{"formula": "4H-carborundum", "case": "P_Si-V_C associate, hexagonal Si site plus cubic (k) C site, M(q = 0) = 1 μ_B, M(q = -1) = 0 μ_B", "xc": "DFT-r2SCAN", "remark": "such barriers missed their lab check, and real ones can be far lower", "classical barrier to electron trapping by the defect in charge state 0, from configuration-coordinate curves [eV]": 0.00, "nonradiative electron capture barrier in the Marcus approximation, charge state 0 before capture [eV]": 0.00, "E_b (Marcus), hole capture, q = -1 [eV]": 1.07}
{"formula": "anatase titanium(IV) oxide", "case": "N_O defect, total magnetic moment 1 μB for q = +2 and 0 μB for q = +1, metastable configuration at q = +1", "xc": "DFT-HSE06", "remark": "one charge is never the lowest (negative U); it has rearranged away from the named sites; a lower electronic state was found; one vibration describes it poorly; such barriers missed their lab check, and real ones can be far lower", "classical barrier to electron trapping by the defect in charge state +2, from configuration-coordinate curves [eV]": 0.07, "nonradiative electron capture barrier in the Marcus approximation, charge state +2 before capture [eV]": 0.05}
{"formula": "monoclinic hafnium(IV) oxide", "case": "C_O-Sn_Hf associate, 3-fold Hf-coordinated O site, mean distance 2.08 Å, total magnetic moment 1 μB for q = +3 and 0 μB for q = +2", "xc": "DFT-HSE06", "remark": "it has rearranged away from the named sites; one charge is never the lowest (negative U); the host also self-traps holes; such barriers missed their lab check, and real ones can be far lower", "classical barrier to hole trapping by the defect in charge state +2, from configuration-coordinate curves [eV]": 0.27, "E_b (Marcus), hole capture, q = +2 [eV]": 0.14}
{"formula": "c-elemental silicon", "case": "C_Si-N_i associate, M_tot = 1 μ_B at q = 0, M_tot = 0 μ_B at q = -1", "xc": "DD-r2SCAN", "remark": "such barriers missed their lab check, and real ones can be far lower", "classical barrier to electron trapping by the defect in charge state 0, from configuration-coordinate curves [eV]": 0.00, "nonradiative electron capture barrier in the Marcus approximation, charge state 0 before capture [eV]": 0.00, "E_b (Marcus), hole capture, q = -1 [eV]": 1.05}
{"formula": "β-gallium sesquioxide", "case": "Zr_Ga-V_O associate, 6 O around the Ga site (mean 2.00 Å) and 3 Ga around the O site (mean 1.87 Å), M = 1 μ_B for charge +2, 0 μ_B for charge +1, charge +2 in its metastable form", "xc": "HISS", "remark": "one charge is never the lowest (negative U); the pair isn't bound at some charges; the host also self-traps holes; such barriers missed their lab check, and real ones can be far lower", "classical barrier to hole trapping by the defect in charge state +1, from configuration-coordinate curves [eV]": 0.12, "E_b (Marcus), hole capture, q = +1 [eV]": 0.07}
{"formula": "cubic diindium trioxide", "case": "Hf_In-V_O associate, 6-fold O-coordinated In site, mean distance 2.19 Å, total magnetic moment 0 μB for q = +3 and 1 μB for q = +2", "xc": "DFT-r2SCAN", "remark": "the pair isn't bound at some charges; from an extrapolated curve; such barriers missed their lab check, and real ones can be far lower", "classical barrier to electron trapping by the defect in charge state +3, from configuration-coordinate curves [eV]": 0.04, "nonradiative electron capture barrier in the Marcus approximation, charge state +3 before capture [eV]": 0.05}
{"formula": "ordered Hf0.5Zr0.5O2", "sg": "Pc", "case": "Si_Hf-V_O associate, O site, CN = 2 Hf + 1 Zr, ⟨d⟩ = 2.11 Å, M = 0 μB (q = +2) and 1 μB (q = +1)", "xc": "DFT-HSE06", "remark": "one charge is never the lowest (negative U); from an extrapolated curve; such barriers missed their lab check, and real ones can be far lower", "classical barrier to electron trapping by the defect in charge state +2, from configuration-coordinate curves [eV]": 0.02}
{"formula": "wurtzite aluminium nitride", "sg": "P6_3mc", "case": "Ca_Al-V_N associate, M_tot = 0 μ_B at q = +2, M_tot = 1 μ_B at q = +1", "xc": "DFT-r2SCAN", "remark": "such barriers missed their lab check, and real ones can be far lower", "classical barrier to electron trapping by the defect in charge state +2, from configuration-coordinate curves [eV]": 2.19, "nonradiative electron capture barrier in the Marcus approximation, charge state +2 before capture [eV]": 2.05, "classical barrier to hole trapping by the defect in charge state +1, from configuration-coordinate curves [eV]": 0.01, "E_b (Marcus), hole capture, q = +1 [eV]": 0.02}